DFT results

formula; space group; functional; remark; energy of mixing from In and Ge in the I4/mmm structure [meV/atom]
In3Ge; I4/mmm, tetragonal; r2SCAN; doubtful: the cell and its end members may not have kept one structure; 14.98